DFT results

* Ba1 Cr1 S2 (P4/nmm, tetragonal), Cs incorporated on the Ba sublattice (Cs<sub>Ba</sub>), substituted fraction x = 1/8: PBEsol+DMFT largest persistent d-electron local moment in the paramagnet 3.782 μ_B, largest instantaneous d-shell magnetic moment 3.904 μ_B
* In2 O6 Si1 Zn1 (R-3, rhombohedral), Al incorporated on the Si sublattice (Al<sub>Si</sub>), substituted fraction x = 1/4: r²SCAN cell length a 5.286 Å, lattice parameter c 13.06 Å, average distance from the impurity site to the 6 nearest atoms 1.901 Å, atomic volume change ΔΩ/Ω<sub>0</sub> 1.242 %
* Al1 Mo1 Ti1 W1 (F-43m, cubic), (110) face, 4.4-Å-thick slab: r²SCAN density of states within about 0.2 eV of the Fermi energy 1.019 states/eV per atom
* Cs2 F4 O2 Os1 (C2/m, monoclinic), (010) face, 12.6-Å-thick slab: GGA-PBEsol E<sub>vac</sub> − E<sub>CBM</sub> 4.00 eV
* Pd5 Sb1 Ti1 (P4/mmm, tetragonal), neutral Pd on the Sb site (Pd<sub>Sb</sub>), relative to the pure elements, supercell of 28 atoms: r²SCAN energy of formation 0.47 eV
* Au2 Mg3 Pt1 (P4/mmm, tetragonal), (110) face, 9.0-Å-thick slab: PET-MAD-S 1.6 (machine-learned potential) surface energy per unit area 1.06 J/m2
* Ge3 La1 Pt1 (P2/m, monoclinic), (100) face, 17.0-Å-thick slab: r²SCAN surface energy per unit area 1.06 J/m2
* CsMgInAs2 (C2/m), (010) surface, 4.4 Å film: r²SCAN average distance from each atom to its closest neighbor 2.737 Å, slab thickness between the outermost nuclei 2.846 Å, separation of the closest pair of atoms 2.504 Å
* MoSi2-type Ti2Pd (I4/mmm), Mg substituting for Pd, 1 in 9: GGA-PBEsol (remark: doubtful) substitution energy 1.97 eV
* Mo1 S4 Te4 W3 (Cm, monoclinic), 2D sheet, 1-layer-thick film: HISS E<sub>vac</sub> − E<sub>CBM</sub> 3.69 eV
* Al3 Ga2 Mg2 (C2/m, monoclinic): HSE (remark: doubtful: it includes the strain energy of another functional's geometry) ΔH<sub>f</sub> -0.06 eV per atom
* Co2 Si2 Zr1 (I4/mmm, tetragonal), Cd incorporated on the Co sublattice (Cd<sub>Co</sub>), dopant: Cd, 25%: OFR2 density of states within about 0.4 eV of the Fermi energy 0.599 states/eV per atom